DFT results

formula, symmetry, case, theory, remark, result, expt.
rhombohedral MoY₃O₆, R3̄, "Ti_Y defect, 16.7% Ti-doped", r²SCAN, doubtful, lattice parameter along the a axis 9.386 angstrom; c 10.70 angstrom; average distance from the impurity site to the 6 nearest atoms 2.127 angstrom; per-atom volume change ΔV/V0 -3.821 %, -
monoclinic IrYO₅, C2/c, -, GGA-PBEsol, -, lattice parameter along the a axis 8.896 angstrom; b 6.436 angstrom; c 7.343 angstrom, -
Cu3AsS4, P-43m, -, GGA-PBEsol, -, lattice parameter along the a axis 5.227 angstrom, -
monoclinic ordered InTe₀.₂₅Se₀.₃₇₅S₀.₃₇₅, Pm, -, r²SCAN+D3(BJ), -, lattice parameter along the a axis 6.975 angstrom; b 4.045 angstrom; c 17.17 angstrom, -
orthorhombic Sc₂Se₂Te, Immm, "Bi_Te defect, sublattice concentration 1/9", HSE, -, lattice parameter along the a axis 3.979 angstrom; b 5.364 angstrom; c 12.67 angstrom; average distance from the impurity site to the 4 nearest atoms 2.980 angstrom; per-atom volume change ΔV/V0 0.151 %, -
trigonal Ga₂Pt₂ScSr, P3̄m1, -, r²SCAN, -, lattice parameter along the a axis 4.394 angstrom; c 7.413 angstrom; crystallographic density Dx 8.870 g/cm^3; mean nearest-neighbour distance 2.741 angstrom; shortest interatomic distance 2.537 angstrom, -
orthorhombic InCuSSe, I2₁2₁2₁, "Zn_Cu defect, sublattice concentration 1/8", r²SCAN, -, lattice parameter along the a axis 5.690 angstrom; b 5.694 angstrom; c 11.47 angstrom; average distance from the impurity site to the 4 nearest atoms 2.419 angstrom; per-atom volume change ΔV/V0 1.715 %, -
cubic FeCo₂Si, Fm3̄m, "Ge_Si defect, sublattice concentration 1/8", r²SCAN, -, lattice parameter along the a axis 5.613 angstrom; average distance from the impurity site to the 8 nearest atoms 2.460 angstrom; per-atom volume change ΔV/V0 0.747 %, -
cubic NaO₃Cl, P2₁3, -, HSE, -, lattice parameter along the a axis 6.620 angstrom; crystallographic density Dx 2.437 g/cm^3; mean nearest-neighbour distance 1.672 angstrom; shortest interatomic distance 1.481 angstrom, "a = 6.58 Å (G0_1 (NaClO3 type), diffraction), density 2.49 g/cm³ (cubic, single crystal, 298 K)"
V2MnPd8, -, "(100) film, about 13 Å thick (on the ordered crystal's own axes)", GGA-PBEsol, doubtful, lattice parameter along the a axis 3.866 angstrom; b 6.113 angstrom; mean nearest-neighbour distance 2.563 angstrom; distance between the outermost atomic planes 11.84 angstrom, -
tetragonal AgVZr, P4/nmm, -, r²SCAN, -, lattice parameter along the a axis 3.090 angstrom; c 11.20 angstrom; crystallographic density Dx 7.766 g/cm^3; mean nearest-neighbour distance 2.757 angstrom; shortest interatomic distance 2.526 angstrom, -
tetragonal NiO, P4₂/mmc, -, r²SCAN, -, lattice parameter along the a axis 2.789 angstrom; c 4.960 angstrom; crystallographic density Dx 6.428 g/cm^3; mean nearest-neighbour distance 1.866 angstrom; average bond length from Ni to its 4 closest atoms 1.866 angstrom, "NiO (bunsenite, Fm-3m): density 6.809 g/cm³ (X-ray)"